DFT results

- K2HgGeCl6 in R3, No. 146: r²SCAN+rVV10 electron effective mass 0.36 m0
- Na2B2S7 in C2/c, No. 15: DFT-r2SCAN electron effective mass 0.87 m0
- C2H12F5N6Sb in C2/m, No. 12: r²SCAN+rVV10 electron effective mass 1.30 m0
- Cu2ZnO4 in Fd-3m, No. 227: DFT-r2SCAN electron effective mass 0.58 m0
- CeU2O7 in C2/m, No. 12: r²SCAN+U electron effective mass 11.00 m0
- Na4CoAuO5 in Cmcm, No. 63: r²SCAN+U electron effective mass 17.00 m0
- Mg3FeO4 in Fmmm, No. 69: r²SCAN+U electron effective mass 1.60 m0
- Rb3HIBr in C2/m, No. 12: r²SCAN+rVV10 electron effective mass 0.67 m0
- La4FeOS6 in P63mc: DFT-r2SCAN electron effective mass 6.40 m0
- PaZrI4 in Cm, No. 8: r²SCAN+rVV10 electron effective mass 8.70 m0
- Tl3Cd2MnF9 in P-3m1: r²SCAN+U electron effective mass 0.60 m0
- Rb2AuBr7 in I4/mmm, No. 139: r²SCAN+rVV10 electron effective mass 0.33 m0
- CsCuMn2Cl8 in P-3, No. 147: r²SCAN+U+rVV10 electron effective mass 2.50 m0
- trirutile-type magnesium tantalate: DFT-r2SCAN electron effective mass 1.80 m0
- MgCr2Sb2(PO4)4 in P-1, No. 2: r²SCAN+U electron effective mass 1.90 m0
- FrNaHgSe2 in Cmme, No. 67: r²SCAN+rVV10 electron effective mass 0.34 m0
- C6H3Ag2ClO4S in P21/c: r²SCAN+rVV10 electron effective mass 1.60 m0
- Sr2SnF8 in C2/m, No. 12: DFT-r2SCAN electron effective mass 0.77 m0
- KNiFe2Br8 in P1, No. 1: r²SCAN+U+rVV10 electron effective mass 6.80 m0
- C17H12O5 in P21, No. 4: r²SCAN+rVV10 electron effective mass 10.00 m0
- Tl2PaNpO6 in I4/mmm, No. 139: DFT-r2SCAN electron effective mass 17.00 m0
- TlPd2S3 in R-3m: DFT-r2SCAN electron effective mass 0.48 m0
- Rb2CdUSe4 in P2/m, No. 10: r²SCAN+rVV10 electron effective mass 6.90 m0
- CuIrS2 in P2/m, No. 10: DFT-r2SCAN electron effective mass 0.36 m0
- Tl2SnAs2O6 in P-3m1: r²SCAN+rVV10 electron effective mass 0.71 m0
- KSrUCl6 in P-31c, No. 163: r²SCAN+U electron effective mass 21.00 m0
- Ta2MoO6 in P42/mnm, No. 136: r²SCAN+U electron effective mass 1.10 m0
- Rb2CeMnO4 in P2/m, No. 10: r²SCAN+U electron effective mass 26.00 m0
- C24H10F10Hg in P-1, No. 2: r²SCAN+rVV10 electron effective mass 6.30 m0
- LiCdInSe3 in Cm, No. 8: r²SCAN+rVV10 electron effective mass 0.18 m0
- C7H14ClNO2 in P21/m: r²SCAN+rVV10 electron effective mass 15.00 m0
- C9H6O4 in P21/c, No. 14: r²SCAN+rVV10 electron effective mass 8.20 m0